At the PBEsol level, KNaF2 (Fd-3m) shows a density of 2.70 g/cm³.
According to r2SCAN, Pd2MnTi (I4/mmm) has a net moment of 0.00 μB/atom.